{"formula": "EuAuBi", "sg": "P63/mmc", "xc": "r2SCAN", "heat of formation [eV atom⁻¹]": -0.82}
{"formula": "CaSn2S3", "sg": "P-3m1", "case": "at 3 GPa", "xc": "HSE06", "calculated energy gap [eV]": 0.75}
{"formula": "Ti2Fe7", "sg": "Fmmm", "xc": "PBEsol+SOC", "net magnetization [μB/atom]": 1.15}
{"formula": "ZrMo2CrN4", "sg": "P3m1", "xc": "r2SCAN", "net magnetization [μB/atom]": 0.34}
{"formula": "GdTlSe2", "sg": "R-3m", "xc": "MACE-MPA-0 (machine-learned potential)", "stiffness matrix element C44 [GPa]": 21.14, "ν_VRH": 0.246, "vL (polycrystal) [km/s]": 2.966, "transverse elastic wave velocity in the polycrystal [km/s]": 1.722, "Debye temperature from elastic constants [K]": 182.6}
{"formula": "Ag2NiGeSe4", "sg": "I-4", "case": "spins alternating (110) planes", "xc": "r2SCAN", "remark": "doubtful: it includes the strain energy of another functional's geometry", "ΔE relative to the ferromagnetic (FM) start [meV per Ni atom]": 2.01}
{"formula": "Li3SbS4", "sg": "I4/mmm", "case": "at 3 GPa", "xc": "r2SCAN", "remark": "doubtful: the average over energy may be far from the value at the Fermi level itself, and can even change the other way", "density of states N(E) averaged over approximately EF ± 0.2 eV [states/eV per atom]": 0.444}
{"formula": "TaNbFe4", "sg": "P-3m1", "xc": "GAM", "calculated energy gap [eV]": 0.00}
{"formula": "Ag2AuCu5", "sg": "Amm2", "xc": "r2SCAN", "density of states N(E) averaged over approximately EF ± 0.4 eV [states/eV per atom]": 0.258, "ΔE vs. Cmmm order [meV atom⁻¹]": -9.783}
{"formula": "CaSb2RuO6", "sg": "R3", "xc": "HSE06", "remark": "doubtful", "calculated energy gap [eV]": 1.57}
{"formula": "SnHg2F6", "sg": "P-62m", "xc": "SCAN", "density of states N(E) averaged over approximately EF ± 0.2 eV [states/eV per atom]": 0.101}
{"formula": "PdCo2PtGe2", "sg": "Amm2", "case": "at 4.5 GPa", "xc": "r2SCAN", "calculated energy gap [eV]": 0.00}
{"formula": "Cs2KCrF6", "sg": "Fm-3m", "xc": "LDA", "maximum local spin moment [μ_B]": 2.745}
{"formula": "NbAu", "sg": "Pnma", "xc": "r2SCAN", "volume per atom [Å3/atom]": 17.7}
{"formula": "HfFeCd4", "sg": "F-43m", "xc": "BLYP", "remark": "not the ground state; doubtful: it includes the strain energy of another functional's geometry", "heat of formation [eV atom⁻¹]": 0.53}
{"formula": "VSn", "sg": "P6/mmm", "case": "-2% biaxial strain in the (10-10) plane", "xc": "PBEsol+DMFT", "long-time d-shell moment in the paramagnet (maximum over sites) [μ_B]": 0.472, "instantaneous d-shell moment (maximum over sites) [μ_B]": 1.974, "quasiparticle mass enhancement 1/Z": 1.519}
{"formula": "Fe5Ni7", "sg": "Cmmm", "xc": "HSE06", "net magnetization [μB/atom]": 1.75}
{"formula": "C4H5IN2O", "sg": "P-1", "xc": "PBEsol+D3", "direction-averaged hole mass mh (harmonic mean) [m_0]": 3.175}
{"formula": "NbGeO4", "sg": "I-4", "xc": "LDA", "heat of formation [eV atom⁻¹]": -2.14}
{"formula": "Au2AgCu2In", "sg": "P-6m2", "xc": "PBEsol", "n at 589 nm": 1.748, "absorption index k at 193 nm": 1.625}
{"formula": "AgBC4N4", "sg": "P-43m", "xc": "HSE06", "remark": "doubtful", "direction-averaged hole mass mh (harmonic mean) [m_0]": 5.068}
{"formula": "CuZnP2O7", "sg": "C2/c", "xc": "AK13", "net magnetization [μB/atom]": 0.09}
{"formula": "AgC4As3", "sg": "Ima2", "xc": "r2SCAN+rVV10", "remark": "doubtful: it includes the strain energy of another functional's geometry", "heat of formation [eV atom⁻¹]": 0.80}
{"formula": "IrBi2", "sg": "C2/m", "xc": "PBEsol", "volume per atom [Å3/atom]": 25.2}
{"formula": "Ti3B2O", "sg": "C2/m", "xc": "r2SCAN+D3(BJ)-ATM", "volume per atom [Å3/atom]": 10.7}
{"formula": "Pt7Ni5", "sg": "Pmm2", "xc": "HSE06", "net magnetization [μB/atom]": 0.61}
{"formula": "TiAuAg", "sg": "I4mm", "case": "on the lattice of ScAuAg", "xc": "HSE06", "density of states N(E) averaged over approximately EF ± 0.2 eV [states/eV per atom]": 0.348, "spin polarization near EF [%]": 10.23, "maximum local spin moment [μ_B]": 0.950}
{"formula": "Co4Rh", "sg": "I4/m", "case": "at 16 GPa", "xc": "PBEsol", "net magnetization [μB/atom]": 1.31}
{"formula": "Ta6Bi2P", "sg": "P-62m", "xc": "PBEsol", "calculated energy gap [eV]": 0.00}
{"formula": "Ta8Cr", "sg": "I4/mmm", "xc": "r2SCAN", "B0 [GPa]": 206}
{"formula": "Hf2PdPtGe2", "sg": "Pmc21", "xc": "HSE06", "calculated energy gap [eV]": 0.00}
{"formula": "Cs2GeClBr5", "sg": "I4mm", "xc": "PET-OMat-S (machine-learned potential)", "GH [GPa]": 3.75, "aggregate Young's modulus Y (VRH) [GPa]": 9.68, "stiffness matrix element C11 [GPa]": 13.07, "stiffness matrix element C12 [GPa]": 4.12, "stiffness matrix element C13 [GPa]": 5.94, "stiffness matrix element C33 [GPa]": 11.62}